First-principles data

HSE gives Os₂S₅ (C2/m) (remark: doubtful) a density of states within about 0.2 eV of the Fermi level of 0.234 states/eV per atom.
r2SCAN+D3(BJ) gives Zn₃Al (R3̄m) a density of states within about 0.2 eV of the Fermi level of 0.272 states/eV per atom and a mean Fermi velocity of 14.06 10⁵ m/s.
GGA-PBEsol gives Heusler AlFe₂V a density of states within about 0.2 eV of the Fermi level of 0.107 states/eV per atom, a shear modulus (Hill average) of 148.8 GPa, a Young's modulus (Hill average) of 370.1 GPa, an elastic constant C11 of 445.3 GPa, an elastic constant C12 of 137.6 GPa and an elastic constant C44 of 145.6 GPa.
HISS+SOC predicts that TiAl4 (I4/m) has a density of states within about 0.2 eV of the Fermi level of 0.381 states/eV per atom.
PBEsol+D3 gives Cu2Sn (P-3m1) (on the lattice of Cu2Al) a density of states within about 0.2 eV of the Fermi level of 0.290 states/eV per atom.
GGA-PBEsol predicts that PdV₈ (I4/mmm) (at 3 GPa) has a density of states within about 0.2 eV of the Fermi level of 1.011 states/eV per atom.
r2SCAN+D3(BJ) predicts that CuPd (C2/m) has a density of states within about 0.2 eV of the Fermi level of 0.452 states/eV per atom and a mean Fermi velocity of 4.968 10⁵ m/s.
GGA-PBEsol predicts that PdTa (P4/nmm) has a density of states within about 0.2 eV of the Fermi level of 0.547 states/eV per atom, a mean Fermi velocity of 4.503 10⁵ m/s, a Drude plasma energy (mean over directions) of 4.934 eV, a Drude plasma energy (in the basal plane) of 5.385 eV, a Drude plasma energy (along c) of 3.877 eV and a resistivity times mean free path, ρλ (mean over directions) of 11.50 10⁻¹⁶ Ω m².
vdW-DF2 predicts that Zr₂CuN (R3m) has a density of states within about 0.2 eV of the Fermi level of 0.534 states/eV per atom and a mean Fermi velocity of 2.680 10⁵ m/s.
WC+SOC predicts that AuTiZr₂ (P4/mmm) has a density of states within about 0.2 eV of the Fermi level of 0.900 states/eV per atom and a mean Fermi velocity of 2.486 10⁵ m/s.
HSE predicts that CuPt₆Sc (P4/mmm) has a density of states within about 0.2 eV of the Fermi level of 0.721 states/eV per atom.
WC gives InCuAg (I4mm) (-1.5% isotropic strain within the (100) plane) a density of states within about 0.2 eV of the Fermi level of 0.258 states/eV per atom, a mean Fermi velocity of 11.49 10⁵ m/s, an energy relative to the unstrained cell of 0.474 meV/atom and a mean in-plane stress, positive in tension of 0.079 GPa.
optB88-vdW predicts that PbGa₂PdCa (I4mm) has a density of states within about 0.2 eV of the Fermi level of 0.384 states/eV per atom.
HSE gives Cu3Au-type SnNi₃ (biaxially strained by +3% in the (001) plane, cell otherwise fixed) a density of states within about 0.2 eV of the Fermi level of 0.421 states/eV per atom, a mean Fermi velocity of 2.159 10⁵ m/s, an energy relative to the unstrained cell of 25.78 meV/atom and a mean in-plane stress, positive in tension of 10.14 GPa.
MS0 gives RuMo₃ (Immm) a density of states within about 0.2 eV of the Fermi level of 0.877 states/eV per atom and a mean Fermi velocity of 4.496 10⁵ m/s.
HISS predicts that Mg₂GaGe (R3m) has a density of states within about 0.2 eV of the Fermi level of 0.313 states/eV per atom and a mean Fermi velocity of 9.556 10⁵ m/s.